Computed values

[PET-MAD-S 1.6 (machine-learned potential)] Br6Rb3Y [R-3]: softest optical mode frequency at q = 0 (negative if unstable) = 33.02 1/cm
[r2SCAN+rVV10] ordered Sn0.75Ge0.25O [Pm]: softest optical mode frequency at q = 0 (negative if unstable) = 19.07 1/cm
[HSE06] RhTa4Zr [P4/mmm]: softest optical mode frequency at q = 0 (negative if unstable) = 68.10 1/cm
[PBEsol] orthorhombic cesium lead bromide [Pnma], +1.6% uniaxial strain along [010], other dimensions held: softest optical mode frequency at q = 0 (negative if unstable) = 18.12 1/cm, mean clamped-ion dielectric constant = 4.036, directionally averaged long-wavelength refractive index = 2.009
[PET-OMat-S (machine-learned potential)] Nb4Se3S [P-6m2], at 5 GPa: softest optical mode frequency at q = 0 (negative if unstable) = 93.00 1/cm
[GAM] NaGaH4 [Cmcm]: softest optical mode frequency at q = 0 (negative if unstable) = 48.79 1/cm, mean clamped-ion dielectric constant = 2.742, directionally averaged long-wavelength refractive index = 1.656
[HSE06] Y3PdCu2 [P4/mmm]: softest optical mode frequency at q = 0 (negative if unstable) = 66.86 1/cm
[r2SCAN] ordered Cd1.5Hg0.5MnTe3 [P3m1] (remark: not the ground state): softest optical mode frequency at q = 0 (negative if unstable) = 16.75 1/cm
[r2SCAN] MgNb2O5 [Cmcm]: softest optical mode frequency at q = 0 (negative if unstable) = -207.9 1/cm
[LDA] LiAuH2 [R-3m], -3% uniaxial strain along [11-20], other dimensions held: softest optical mode frequency at q = 0 (negative if unstable) = 244.4 1/cm
[MACE-MPA-0 (machine-learned potential)] FeOPdTe [P4/nmm], -1.5% uniaxial strain along [110] (remark: doubtful: this method may have relaxed the cell to another structure than the given one): softest optical mode frequency at q = 0 (negative if unstable) = 35.91 1/cm
[PBEsol] Al3N2P [Imm2], +0.8% biaxial strain in the (001) plane: softest optical mode frequency at q = 0 (negative if unstable) = 181.8 1/cm